Simulation summary

a-InGaZnO₄ obtained at a quenching rate of 3 K ps⁻¹, O atom (neighbours Ga at 1.81 Å (which has 4 O), Zn at 1.95 Å (4 O), In at 2.19 Å (6 O); H at 2.20 Å; 2.2 Å from the defect) at interstitial H (charge 0; as H on metal; nearest metals Zn at 1.7 Å, Ga at 2.1 Å, Zn at 2.8 Å, Ga at 3.2 Å and In at 3.4 Å) / HSE06 on r²SCAN geometries (remark: a learned potential made the glass; this form is never the stable one in HSE06) / l = 0 component of the spin population in the atom's PAW augmentation sphere: 0.004 electrons / p component of the local spin magnetization in the PAW sphere: 0.088 electrons